DFT results

Calculations on Rb<sub>2</sub>KB<sub>2</sub>Ta<sub>3</sub>O<sub>12</sub> [Amm2] with PBEsol yield an alloy formation enthalpy from the P-62m parent compounds K<sub>3</sub>B<sub>2</sub>Ta<sub>3</sub>O<sub>12</sub> and Rb<sub>3</sub>B<sub>2</sub>Ta<sub>3</sub>O<sub>12</sub> of 0.331 meV per atom.